Simulation summary

At the DFT-PBEsol level, monoclinic Cu-In compound Cu5In (C2/m) (under biaxial strain of +3% in the (001) plane) shows a lowest optical phonon frequency at Γ (imaginary shown as negative) of 68.77 cm^-1.
According to DFT-HSE06, tetragonal SnSiAs2 (I-42d) has a lowest optical phonon frequency at Γ (imaginary shown as negative) of 40.22 cm^-1.
According to SevenNet-0 (machine-learned potential), CaPd2Pt2Ag (Imm2) has a lowest optical phonon frequency at Γ (imaginary shown as negative) of 36.97 cm^-1.
According to DFT-PBEsol, rhombohedral ZnHgSSe (R3m) (under biaxial strain of -1% in the (0001) plane) has a lowest optical phonon frequency at Γ (imaginary shown as negative) of 21.09 cm^-1.
At the DFT-PBEsol level, rock-salt aluminium nitride (under biaxial strain of -1.2% in the (001) plane) shows a lowest optical phonon frequency at Γ (imaginary shown as negative) of 418.1 cm^-1, a mean clamped-ion dielectric constant of 5.123, a n_∞ (orientational average) of 2.263 and a n_e − n_o of 0.024. In experiments on unstrained AlN (P63mc), the electronic permittivity is 4.6. In experiments on unstrained AlN (phase not stated), the refractive index is 2.2 (visible light).
According to GFN1-xTB (tight binding), tetragonal BeAg2I4 (beryllium silver iodide) (I-42m) has a lowest optical phonon frequency at Γ (imaginary shown as negative) of 33.87 cm^-1.
According to HSE06+D3(BJ), 3R-niobium(IV) sulfide (applied [11-20]–[0001] shear of +3%) has a lowest optical phonon frequency at Γ (imaginary shown as negative) of 235.0 cm^-1.
At the HSE06+D3(BJ) level, alpha-oxygen (C2/m) (P = 4.5 GPa) shows a lowest optical phonon frequency at Γ (imaginary shown as negative) of 179.2 cm^-1.
According to DFT-r2SCAN, trigonal Ni-Ga-Sn compound Ni2Ga2Sn (P-3m1) has a lowest optical phonon frequency at Γ (imaginary shown as negative) of 95.23 cm^-1.
At the DFT-PBEsol level, tetragonal ZrTaSi (zirconium tantalum silicide) (I4/mmm) (applied [001]–[100] shear of +1.5%) shows a lowest optical phonon frequency at Γ (imaginary shown as negative) of 137.1 cm^-1.
According to DFT-PBEsol, RbK2LaBr6 (R3) (+1% biaxial strain in the (0001) plane, other dimensions held) has a lowest optical phonon frequency at Γ (imaginary shown as negative) of 35.81 cm^-1, a mean clamped-ion dielectric constant of 2.696, a n_∞ (orientational average) of 1.642 and a n_e − n_o of -0.004.
At the DFT (LDA) level, tetragonal BeAgVO4 (beryllium silver vanadium oxide) (I-4) shows a lowest optical phonon frequency at Γ (imaginary shown as negative) of 77.24 cm^-1, a mean clamped-ion dielectric constant of 4.839, a n_∞ (orientational average) of 2.200 and a n_e − n_o of -0.318.
According to PET-OMat-S (machine-learned potential), orthorhombic LaLuCo2Si2 (lanthanum lutetium cobalt silicide) (Imma) (+1.2% [100] uniaxial strain) (remark: doubtful: it relaxed to a cell whose proportions differ from the given one's by over 8%) has a lowest optical phonon frequency at Γ (imaginary shown as negative) of 82.18 cm^-1.
According to CHGNet 0.3.0 (machine-learned potential), orthorhombic Sc-Ni-Cu compound Sc3NiCu2 (Cmmm) has a lowest optical phonon frequency at Γ (imaginary shown as negative) of 27.66 cm^-1.
At the MACE-MPA-0 (machine-learned potential) level, MnFeAl2 (P4/mmm) (+1% biaxial strain in the (100) plane) shows a lowest optical phonon frequency at Γ (imaginary shown as negative) of 178.5 cm^-1.
According to PET-OMat-S (machine-learned potential), cubic Sc-Ni-Co-In compound ScNiCoIn (F-43m) (lattice parameters set to ScIrCoIn values) has a lowest optical phonon frequency at Γ (imaginary shown as negative) of 135.8 cm^-1.